Ir8Si3Ge in Pm
functional: r2SCAN
formation energy: -0.38 eV per atom

BiPdMg2 in P4/mmm, tetragonal, neutral antisite Pd on the Mg sublattice (Pd_Mg), 32-atom cell, from the pure elements
functional: PET-MAD-S 1.6 (machine-learned potential)
formation energy: 0.35 eV